Crystal	Symmetry	Case	Theory	Remark	Result
alpha-V2O5	Pmmn	C substitutional on O, on the 4e position, fractional coordinates 0.25, 0.57, 1.0	r2SCAN+rVV10 with HSE06 band edges	-	(4+/2+) thermodynamic transition level above the valence band edge 2.40 eV; (4+/2+) thermodynamic transition level below the conduction band edge 0.86 eV
orthorhombic Ca2Si	Pnma	C substitutional on Si	DD-RSH-CAM	further charges may be stable	(+/0) thermodynamic transition level above the valence band edge 0.08 eV; (+/0) thermodynamic transition level below the conduction band edge 0.59 eV
rhombohedral La6WO12	R-3	Co substitutional on W	r2SCAN with HSE06 band edges	-	(+/0) thermodynamic transition level above the valence band edge 1.23 eV; (+/0) thermodynamic transition level below the conduction band edge 3.34 eV; (0/-) thermodynamic transition level above the valence band edge 1.24 eV; (0/-) thermodynamic transition level below the conduction band edge 3.33 eV
rhombohedral Sr2O(CN2)	R-3m	Mn substitutional on Sr	r2SCAN with HSE06 band edges	-	(2+/+) thermodynamic transition level above the valence band edge 0.84 eV; (2+/+) thermodynamic transition level below the conduction band edge 4.08 eV
a-AlN	-	Se substitutional on Al, arithmetic mean over sites	HSE	this method failed its lab check in oxides; a learned potential made the glass; the carrier often lies away from the defect	(3+/+) thermodynamic transition level above the valence band edge 0.39 eV; (3+/+) thermodynamic transition level below the conduction band edge 3.12 eV
rhombohedral LaAlO3	-	pair made of a N substitutional on O and a F substitutional on O	HSE	the host may rearrange around F_O–N_O(+2)	(2+/+) thermodynamic transition level above the valence band edge 1.21 eV; (2+/+) thermodynamic transition level below the conduction band edge 4.25 eV
anatase TiO2	I41/amd	interstitial Pt	r2SCAN with HSE06 band edges	further charges may be stable	(5+/4+) thermodynamic transition level above the valence band edge 0.54 eV
amorphous HfO2	-	Pd on Hf's site, mean over sites	HSE	this method failed its lab check; a learned potential made the glass	(2-/4-) thermodynamic transition level above the valence band edge 3.64 eV; (2-/4-) thermodynamic transition level below the conduction band edge 1.98 eV
orthorhombic RbNa2BO3	Pmmn	B self-interstitial	r2SCAN with HSE06 band edges	further charges may be stable	(3+/+) thermodynamic transition level above the valence band edge 1.69 eV; (3+/+) thermodynamic transition level below the conduction band edge 3.16 eV; (+/0) thermodynamic transition level above the valence band edge 2.86 eV; (+/0) thermodynamic transition level below the conduction band edge 1.99 eV; (0/-) thermodynamic transition level below the conduction band edge 0.20 eV
cubic Al4SbAs3	P-43m	H interstitial defect	DD-RSH-CAM	-	(+/-) thermodynamic transition level above the valence band edge 0.77 eV; (+/-) thermodynamic transition level below the conduction band edge 0.71 eV
IrSb2	P21/c	O on Sb's site, site 4e at 0.16 0.64 0.32	DD-RSH-CAM	-	(0/-) thermodynamic transition level above the valence band edge 0.00 eV; (0/-) thermodynamic transition level below the conduction band edge 0.54 eV
monoclinic Ge5Si11	Cm	N substitutional on Ge, 2a (0.53, 0, 0.61)	DD-RSH-CAM	-	(0/-) thermodynamic transition level above the valence band edge 0.63 eV; (0/-) thermodynamic transition level below the conduction band edge 0.35 eV
tetragonal Cd5TeS4	I-4m2	Te self-interstitial	r2SCAN+rVV10 with HSE06 band edges	-	(2+/0) thermodynamic transition level above the valence band edge 0.35 eV; (2+/0) thermodynamic transition level below the conduction band edge 1.03 eV
monoclinic As2TeSe2	C2/m	Ge substitutional on As, 4i site at (0.3, 0, 0.86)	DD-RSH-CAM	-	(+/0) thermodynamic transition level above the valence band edge 0.32 eV; (+/0) thermodynamic transition level below the conduction band edge 0.59 eV; (0/-) thermodynamic transition level above the valence band edge 0.38 eV
rhombohedral GeTe	-	F interstitial defect	HSE	further charges may be stable	(+/-) thermodynamic transition level above the valence band edge 0.08 eV; (+/-) thermodynamic transition level below the conduction band edge 0.65 eV
Cu2CdSiSe2S2	C2	P on Si's site	HSE	-	(+/0) thermodynamic transition level above the valence band edge 1.51 eV; (+/0) thermodynamic transition level below the conduction band edge 0.35 eV; (0/-) thermodynamic transition level above the valence band edge 1.58 eV; (0/-) thermodynamic transition level below the conduction band edge 0.28 eV
diamond cubic Si	Fd-3m	Cl on Si's site	DD-RSH-CAM	-	(2+/+) thermodynamic transition level above the valence band edge 0.16 eV; (2+/+) thermodynamic transition level below the conduction band edge 0.92 eV; (+/0) thermodynamic transition level above the valence band edge 0.76 eV; (+/0) thermodynamic transition level below the conduction band edge 0.32 eV
orthorhombic Ba2TiS4	Pnma	S self-interstitial	r2SCAN+rVV10 with HSE06 band edges	-	(0/2-) thermodynamic transition level above the valence band edge 2.18 eV; (0/2-) thermodynamic transition level below the conduction band edge 0.77 eV
orthorhombic KCuZrSe3	Cmcm	H interstitial defect	HSE	-	(+/-) thermodynamic transition level above the valence band edge 0.63 eV; (+/-) thermodynamic transition level below the conduction band edge 0.39 eV
rhombohedral BiInSe3	R3m	Se-on-In antisite	HSE	further charges may be stable	(+/-) thermodynamic transition level above the valence band edge 0.62 eV; (+/-) thermodynamic transition level below the conduction band edge 0.60 eV
Hf7ZrO16	P-1	interstitial O	r2SCAN with HSE06 band edges	-	(2+/+) thermodynamic transition level above the valence band edge 0.59 eV
Bi2TeS2	R3m	Te vacancy	DD-RSH-CAM	further charges may be stable	(2+/0) thermodynamic transition level above the valence band edge 0.82 eV; (2+/0) thermodynamic transition level below the conduction band edge 0.26 eV
orthorhombic Te2SeO7	Pmn21	Te self-interstitial	r2SCAN+rVV10 with HSE06 band edges	further charges may be stable	(2+/0) thermodynamic transition level above the valence band edge 2.32 eV; (2+/0) thermodynamic transition level below the conduction band edge 2.23 eV
SnO	Pmn21	Li on Sn's site	r2SCAN+rVV10 with HSE06 band edges	further charges may be stable	(+/-) thermodynamic transition level above the valence band edge 0.14 eV
Sc(TeO3)F	Pnna	V on Sc's site, site 4d at 0.07 0.25 0.25	r2SCAN with HSE06 band edges	-	(2+/+) thermodynamic transition level above the valence band edge 0.35 eV
monoclinic GeP	C2/m	H interstitial defect	HSE	-	(+/-) thermodynamic transition level above the valence band edge 0.87 eV; (+/-) thermodynamic transition level below the conduction band edge 0.24 eV
clinopyroxene MgGeO3	C2/c	Fe substitutional on Mg, on the 4e position, fractional coordinates 0, 0.09, 0.25	r2SCAN with HSE06 band edges	-	(2+/+) thermodynamic transition level above the valence band edge 0.03 eV; (2+/+) thermodynamic transition level below the conduction band edge 4.56 eV
antiperovskite Mg3BiN	-	Bi self-interstitial	HSE	further charges may be stable	(3+/+) thermodynamic transition level above the valence band edge 0.11 eV; (3+/+) thermodynamic transition level below the conduction band edge 1.15 eV; (+/0) thermodynamic transition level above the valence band edge 0.37 eV; (+/0) thermodynamic transition level below the conduction band edge 0.89 eV; (0/-) thermodynamic transition level above the valence band edge 0.50 eV; (0/-) thermodynamic transition level below the conduction band edge 0.76 eV
Ca2SnO4	Pbam	interstitial Sn	r2SCAN with HSE06 band edges	further charges may be stable	(0/2-) thermodynamic transition level above the valence band edge 3.88 eV; (0/2-) thermodynamic transition level below the conduction band edge 0.61 eV
monoclinic Ag2CdSnSe3S	Cm	vanadium substitutional on Sn	HSE	-	(0/-) thermodynamic transition level above the valence band edge 0.53 eV; (0/-) thermodynamic transition level below the conduction band edge 0.29 eV
monoclinic GaAl3N4	Pm	C substitutional on N, 1a (0.39, 0, 1.0)	HSE	-	(0/-) thermodynamic transition level above the valence band edge 1.48 eV; (0/-) thermodynamic transition level below the conduction band edge 3.45 eV
stibiocolumbite (NbSbO4)	-	Nb self-interstitial	r2SCAN with HSE06 band edges	further charges may be stable	(5+/0) thermodynamic transition level above the valence band edge 2.76 eV; (5+/0) thermodynamic transition level below the conduction band edge 0.96 eV; (0/-) thermodynamic transition level above the valence band edge 3.06 eV; (0/-) thermodynamic transition level below the conduction band edge 0.66 eV